Simulation summary

[r²SCAN] copper dialuminide [I4/mcm], substrate-free layer, 1.1 nm thick, parallel to the (100) plane, ordered hydrogen adsorption at 3.5 atoms/nm² on the upper face of a slab of 11 atomic planes, each side ending in Al initially 1.09 Å from the Al plane beneath (remark: partly reconstructed from the ideal cut): relaxed interlayer spacing (layers 1 and 2 from the top) = 0.939 Å, relaxed interlayer spacing (layers 2 and 3 from the top) = 0.845 Å, relaxed interlayer spacing (layers 3 and 4 from the top) = 1.050 Å
[r²SCAN] cobalt monosilicide [P2_13], substrate-free layer, 0.62 nm thick, parallel to the (110) plane, 12 atomic planes, Si termination top and bottom (termination plane 0.58 Å above the next Co/Si plane), top face covered by 3.7 H/nm² in an ordered layer (remark: magnetic here, unlike the bulk, perhaps spuriously): relaxed interlayer spacing (layers 1 and 2 from the top) = 0.587 Å, relaxed interlayer spacing (layers 2 and 3 from the top) = 0.585 Å, relaxed interlayer spacing (layers 3 and 4 from the top) = 0.235 Å